{"compound": "clean Co(0001) single-crystal surface", "system": "ordered monolayer of the carboxylic acid C13H23F3O2 (R-COOH → RCOO* + ½ H2, R = 12,12,12-trifluorododecyl), grafting density 3.17 molecules/nm², 1 per simulation cell", "method": "rev-vdW-DF2", "count of tail torsion angles in the gauche state [per cell]": 0, "average number of bonds to the surface [per molecule]": 2, "average adsorbate–substrate bond length d(O–Co) [Å]": 1.98}
{"compound": "a single Pb adatom on monolayer 1T-PtS2", "method": "rev-vdW-DF2", "remark": "the same calculation in r2SCAN+rVV10 missed its lab check on metal adatoms", "adsorption energy relative to the free atom (negative = bound) [eV]": -1.817}